Calculated properties

Q: What does DFT-r2SCAN give for F substituting for O in Ra2LaMoO6 (I4/mmm) (1 in 18)?
A: The density of states within about 0.4 eV of the Fermi level is 0.491 states/eV per atom.

Task: estimate the DFT-PBEsol result for a neutral missing Zr atom (site 2 of 2) in a sheet of Zr$_{3}$TaSe$_{8}$ (36 atoms per supercell).
Answer: density of states within about 0.4 eV of the Fermi level 0.314 states/eV per atom